## alpha-quartz SiO2 (space group P3221, No. 154), C_O–C_Si pair, charge +1, spin 1/2, about C1 symmetry, nucleus: O with 1 C at 1.28 Å and 1 Si at 1.71 Å, 2.41 Å from the atom with the most spin
DD-PBE0 on HSE06 geometries results
isotropic ¹⁷O hyperfine constant A_iso: -9.16 MHz
uniaxial hyperfine constant b of the oxygen-17 nucleus (A∥ = a + 2b): -8.97 MHz
¹⁷O quadrupole coupling constant: -8.51 MHz
integrated spin magnetization in the atom's Voronoi volume: 0.044 electrons

## α-Al2O3 (space group R-3c), Ge on Al's site next to a vacancy of Al, charge -1, spin 1/2, about C1 symmetry, nucleus: O with 3 Al at 1.77 to 1.84 Å, 2.7 Å from the atom with the most spin
PBEsol on HSE06 geometries results
isotropic ¹⁷O hyperfine constant A_iso: -3.53 MHz
uniaxial hyperfine constant b of the oxygen-17 nucleus (A∥ = a + 2b): -7.66 MHz
¹⁷O quadrupole coupling constant: 3.36 MHz
integrated spin magnetization in the atom's Voronoi volume: 0.057 electrons

## monoclinic HfO2, Cr_Hf center, charge 0, spin 1, about C1 symmetry, nucleus: O with 3 Hf at 2.06 to 2.12 Å, 2.76 Å from the atom with the most spin
PBEsol on HSE06 geometries results
isotropic ¹⁷O hyperfine constant A_iso: -3.23 MHz
uniaxial hyperfine constant b of the oxygen-17 nucleus (A∥ = a + 2b): -1.35 MHz
¹⁷O quadrupole coupling constant: 1.84 MHz
integrated spin magnetization in the atom's Voronoi volume: 0.014 electrons

## monoclinic InGaZnO4 (indium gallium zinc oxide) (space group P2/m, No. 10), Al_Zn–V_Zn pair, Ga and Zn ordered in rows, charge 0, spin 1/2, about C1 symmetry, nucleus: O with 3 In at 2.10 Å, 3.1 Å from the atom with the most spin
DD-PBE0 on HSE06 geometries results
remark: this charge is never the stable one
isotropic ¹⁷O hyperfine constant A_iso: -7.82 MHz
uniaxial hyperfine constant b of the oxygen-17 nucleus (A∥ = a + 2b): -5.39 MHz
¹⁷O quadrupole coupling constant: 3.36 MHz
integrated spin magnetization in the atom's Voronoi volume: 0.030 electrons

## monoclinic ZrO2, Ge_Zr center, charge +1, spin 1/2, about C1 symmetry, nucleus: O with 4 Zr at 2.15 to 2.29 Å, 2.53 Å from the atom with the most spin
HSE06 results
isotropic ¹⁷O hyperfine constant A_iso: -5.60 MHz
uniaxial hyperfine constant b of the oxygen-17 nucleus (A∥ = a + 2b): -4.11 MHz
integrated spin magnetization in the atom's Voronoi volume: 0.021 electrons
N_s↑ − N_s↓ in the atom's PAW sphere: 0.001 electrons
net p-electron spin within the atom's projector augmented-wave sphere: 0.020 electrons